First-principles data

1. tetragonal Ag2MgSiSe4 (I-42m): PBEsol+D3(BJ)-ATM polycrystalline shear modulus in the Voigt-Reuss-Hill approximation 13.08 GPa, modulus of elasticity (Hill average) 36.65 GPa, elastic stiffness coefficient c11 72.85 GPa, elastic stiffness coefficient c12 57.67 GPa, elastic stiffness coefficient c13 55.44 GPa, elastic stiffness coefficient c33 74.46 GPa
2. PbSbO2I (Cmcm): DFT (r2SCAN) static relative permittivity 29.1
3. orthorhombic Pt3Rh (Pmmm): SevenNet-l3i5 (machine-learned potential) formation energy -0.03 eV/atom
4. cubic Hf4CB3 (Pm-3m): DFT (r2SCAN) formation energy -0.62 eV/atom
5. tetragonal GaCu2BSe4 (I-4): hybrid DFT (HSE06) calculated band gap 2.12 eV
6. TiAuZn2 (Fm-3m): MACE-MPA-0 (machine-learned potential) lowest zone-center optical phonon frequency (negative if imaginary) 113.5 cm^-1
7. tetragonal RhTa (P4/mmm): DFT (r2SCAN) V/N 15.6 Å³/atom
8. dehydroxylated pyrophyllite (Al2Si4O11) (P-1), ε_[010] = -0.75%, uniaxial: rVV10 lowest zone-center optical phonon frequency (negative if imaginary) 63.46 cm^-1
9. trigonal InCaP (P3m1): DFT (r2SCAN) V/N 26.0 Å³/atom
10. PCl3 (P63), at 0.5 GPa: rVV10 lowest zone-center optical phonon frequency (negative if imaginary) 58.01 cm^-1
11. rhombohedral PdRh (R-3m): DFT (r2SCAN) V/N 14.3 Å³/atom
12. Mg3VO4 (P2/c), -3.6% biaxial strain in the (100) plane: DFT (PBEsol) magnetic moment 0.00 μB per atom
13. rhombohedral TiLi2TeO6 (R3): DFT (PBEsol) V/N 10.7 Å³/atom
14. rhombohedral Al3In4P7 (R3m): DFT (PBEsol) formation energy -0.34 eV/atom
15. cubic La3Ge (Pm-3m), in the La3Sn lattice: DFT (PBEsol) (remark: doubtful) λe-ph 1.873, electron mean free path λ (300 K) 1.057 nm
16. rhombohedral Zn2CdBe2Te5 (R3m): r²SCAN+SOC formation energy -0.46 eV/atom
17. Ti2Ni2InSb (I-42d): HISS K0 147 GPa
18. trigonal Mo3WS6Te2 (P3m1): r²SCAN+rVV10 lowest zone-center optical phonon frequency (negative if imaginary) 17.74 cm^-1
19. rhombohedral CsSbCl6 (R-3): rSCAN (remark: doubtful: it includes the strain energy of another functional's geometry) formation energy -1.30 eV/atom
20. monoclinic Zn2Cd4SeS3Te2 (C2), under biaxial strain of -4.5% in the (001) plane: DFT (r2SCAN) (remark: without LO-TO splitting) maximum zone-center phonon frequency (no LO-TO splitting) 300 cm^-1
21. ZrTiSi2O8 (Immm), on the lattice of ZrTiGe2O8: GW (G0W0 from PBE) calculated band gap 2.87 eV
22. monoclinic Sr2CAs2ClBr (Cm), ε_[010] = -1.5%, uniaxial: DFT (PBEsol) V/N 28.3 Å³/atom
23. BaSrPt2Ga2Sn4 (Amm2): DFT (PBEsol) formation energy -0.71 eV/atom
24. InMnVBr6 (P312): DFT (r2SCAN) lattice parameter along the a axis 6.778 Å, lattice parameter c 6.535 Å, mass density 4.471 g cm⁻³, average distance from each atom to its closest neighbor 2.658 Å